HSE06 ΔSCF on r²SCAN+rVV10 geometries predicts that a Zn atom (in HOZn; bonded to O, and to 2 O of the surface) of the adsorbed product of the step O-ZnEt* + H2O → O-Zn(OH)* + C2H6 (earlier: ZnEt2 binds at O-H and loses Et as C2H6) on hydroxylated wurtzite ZnO(0001) (5.6 bridging OH/nm²) (0.92 nm⁻² coverage) (remark: its lab check passed, but had no case like this; the slab has an unscreened polarization field; the slab's own field lowers the top's lines by roughly 0.2 eV against the substrate's; the product may have lower forms) has a Zn 2p3/2 binding energy shift relative to the substrate peak of 1.12 eV. HSE06 ΔSCF on r²SCAN+rVV10 geometries predicts that a surface Zn atom (bonded to 3 O, and to C of the adsorbate; 1.5 Å below the adsorbate-free surface's top heavy atom) beside intact adsorbed MgCp2 on bare amorphous InGaZnO4 (coverage 0.86 per nm²) (remark: its lab check passed, but had no case like this; one small patch, and a learned potential made the glass; partly dissociated, with a bond stretched by over 18%; at best metastable, as a reacted form is lower) has a Zn 2p3/2 binding energy shift relative to the substrate peak of 0.18 eV.